HSE06-D3(BJ)//r2SCAN+rVV10 run on H-terminated Si(100)-(2×1) (one H per dimer atom), etch step (*Si)2(*SiH)SiBr + HF(g) → (*Si)2SiBrF + *SiH2 (HF breaking the Si-Si dimer bond), periodic slab with a lateral area of 1.18 nm² (remark: its k-points omit Γ, so the gap may be too wide) finished: calculated E_g of the thin slab before reaction, surface states included = 2.10 eV, E_HOMO (slab, before reaction, vs. vacuum) = -5.72 eV, lowest unoccupied level of the slab relative to the vacuum level before reaction = -3.61 eV, calculated HOMO–LUMO gap of the thin slab at the transition state, including surface states = 2.14 eV, calculated thin-slab energy gap with the products still on the surface, taking surface states into account = 2.15 eV
HSE06-D3(BJ)//r2SCAN+rVV10 run on α-cristobalite SiO2(101) with a single-silanol density of 4.9 nm⁻², reaction O-GaMe2* + O → O-GaMe(CH2)* + OH (hydrogen abstraction by a radical; following O-H* + GaMe3 → O-GaMe2* + CH4; the grafted Ga is bonded to one O and one OH of the surface), periodic cell with a 1.63 nm² cross section finished: calculated thin-slab E_g including surface states prior to reaction = 6.05 eV, pre-reaction HOMO level of the slab relative to E_vac = -7.37 eV, slab LUMO energy relative to vacuum before the reaction step = -1.32 eV, calculated HOMO–LUMO gap of the thin slab at the TS (including surface states) = 2.87 eV, calculated electronic gap of the thin slab model with its surface states following the reaction and release of any volatile product = 3.79 eV, highest occupied orbital energy E_HOMO of the reacted slab (vacuum level at zero, any gaseous product desorbed) = -7.01 eV